LAK on r²SCAN geometries gives an O atom (neighbours Zn at 1.95 Å (which has 4 O), Zn at 1.96 Å (4 O), Zn at 2.04 Å (5 O), In at 2.32 Å (5 O); 3.3 Å from the defect) at an O vacancy (charge +1; the missing O was bonded to 2 In, 1 Ga and 1 Zn; nearest metals In at 2.1 Å, Zn at 2.3 Å, In at 2.6 Å, In at 3.2 Å and Ga at 3.2 Å) in amorphous indium gallium zinc oxide with an atomic ratio of In:Ga:Zn = 5:1:3 (remark: not checked against measurements; a learned potential made the glass; it may ionize in a larger cell; this form is never the stable one in HSE06) an isotropic ¹⁷O hyperfine coupling of -70.4 MHz, a principal ¹⁷O hyperfine value (smallest in size) of -58.0 MHz, a principal ¹⁷O hyperfine value (middle in size) of -58.4 MHz and a principal ¹⁷O hyperfine value (largest in size) of -94.8 MHz.

RPBE//rev-vdW-DF2 gives the reaction OH* → H* + O* on Co/Si-terminated CoSi(100) precovered with 15.4 Si per nm² (1.17 nm² cell) (remark: the surface itself rearranges; the layer rearranges into a higher form than its reference, and a lower one may exist; the barrier may be too high, as the path starts above the reactants' lowest state) a reverse activation barrier from the separately adsorbed products of 1.93 eV.